r²SCAN+rVV10 run on C6H5O3N in P21 finished: bulk modulus = 17 GPa
r2SCAN run on BaHfGe2O7 in P21/c finished: bulk modulus = 64 GPa
r2SCAN run on V4CdC2 in P-3m1 finished: bulk modulus = 178 GPa
r2SCAN run on Pt3GaSi5 in Pmn21 finished: bulk modulus = 152 GPa
r2SCAN run on TiSi in Pnma finished: bulk modulus = 154 GPa
r2SCAN run on LiGdSi2N4 in Pc finished: bulk modulus = 141 GPa
r2SCAN run on Ba7Ru8O32 in P1 finished: bulk modulus = 37 GPa
r2SCAN run on Co2FeAl in P4/mmm finished: bulk modulus = 202 GPa
r2SCAN run on TaW2Pt2 in P4/mmm finished: bulk modulus = 283 GPa
r2SCAN run on Al12C3N8 in R3m finished: bulk modulus = 194 GPa
r²SCAN+rVV10 run on TlPbCdBr5 in P21/c finished: bulk modulus = 21 GPa
r2SCAN run on MgCr3Se4 in I4/mmm finished: bulk modulus = 78 GPa
r2SCAN run on TcCu49Ge6 in Pmm2 finished: bulk modulus = 157 GPa
r2SCAN run on BaNbO3 in P63/mmc finished: bulk modulus = 156 GPa
r2SCAN run on HfSnN2 in R3m finished: bulk modulus = 52 GPa
r²SCAN+rVV10 run on KErTe2 in R-3m finished: bulk modulus = 33 GPa
r2SCAN run on Co3AlB in Pm-3m finished: bulk modulus = 200 GPa
r2SCAN run on ScCuSb in P3m1 finished: bulk modulus = 87 GPa
r2SCAN run on MgAu2HfO4 in P2/m finished: bulk modulus = 139 GPa
r2SCAN run on Ag8Al6RhHfF32 in P-1 finished: bulk modulus = 52 GPa
r2SCAN run on CuCd2MnS4 in I-42m finished: bulk modulus = 64 GPa
r2SCAN run on PdPtSi2 in Pmn21 finished: bulk modulus = 177 GPa
r²SCAN+rVV10 run on YAcS3 in Pnma finished: bulk modulus = 72 GPa
r²SCAN+U run on Sr3Fe2O6 in R-3c finished: bulk modulus = 120 GPa